Formula & System & Method & Remark & Result \\
\hline
the aqueous cleavage of the P-F bond of [PH(O)2-F]⁻ by acid hydrolysis with H3O⁺ & 3 further explicit waters, etchant at 1 mol/L, associative path & DLPNO-CCSD(T)/CBS//B3LYP-D4 plus ωB97M-V/SMD solvation & this method missed its lab check; in ωB97M-V/SMD it lies below a neighboring minimum, so is no barrier from that side; probably too high, as the hydronium must stay beside the bond & free energy of the hydrogen-transfer transition state TS2 with respect to the isolated reactants at 25 °C 80.7 kJ mol⁻¹ \\
the aqueous cleavage of the In-P bond of In(OH)2(H2O)-PH2 (a cluster model of InP) by water & 3 further explicit waters, in pure water, hydrolysis & ωB97M-V/SMD//B3LYP-D4 & this method missed its lab check; no saddle was found, so a constrained structure stands in for it; includes the metal's uptake of water; the metal may hold too few waters & ΔG‡(TS2) with respect to the separated reactants for In–P bond scission at 25 °C 98.4 kJ mol⁻¹ \\
Si-O bond breaking by HF2⁻(aq) in SiO2 modeled as a Si(OSiH3)(OH)2-OSiH3 cluster & plus 3 explicit H2O, etchant conc. 1 M, proceeding associatively & ωB97M-V/C-PCM//B3LYP-D4 & this method missed its lab check; in ωB97M-V/SMD it lies below a neighboring minimum, so is no barrier from that side; the vibrations don't confirm a saddle & free energy of the hydrogen-transfer transition state TS2 with respect to the isolated reactants at 25 °C 36.6 kJ mol⁻¹ \\
silicon nitride wet-etch step in which aqueous HF with acetic acid breaks the Si-N bond of the model cluster Si(NH2)2(OH)-NHSiH3 & 3 additional explicit water molecules, 1 M preassociated etchant, associative pathway & LC-ωPBE-D3(BJ)/SMD//B3LYP-D4 & this method missed its lab check; in ωB97M-V/SMD it lies below a neighboring minimum, so is no barrier from that side & free energy of the hydrogen-transfer transition state TS2 with respect to the isolated reactants at 25 °C -51.2 kJ mol⁻¹ \\